At the r2SCAN+rVV10 level, a surface Rh atom (bonded to H and 9 Rh; level with the adsorbate-free surface's top heavy atom; one of 6 alike) beside reacted SiH3(NEt2) (split into C4H10NSi (on Rh) and 3 × H (on Rh)) on uncovered (111) face of rhodium (at a coverage of 1.01/nm²) (remark: other products may be lower) shows a d_Rh-H of 1.86 Å, a shortest Rh–Rh bond length of 2.61 Å and an upper end of the Rh–Rh bond-length range of 2.74 Å.